Computed values

formula & space group & method & Pb2HfTiO6–Pb2HfSnO6 mixing energy (Amm2 endmembers as reference) [meV atom⁻¹] & directionally averaged hole effective mass (harmonic mean) [mₑ] \\
\hline
orthorhombic Pb4Hf2TiSnO12 & Imm2 & DFT (PBE) & -1.705 & 0.628 \\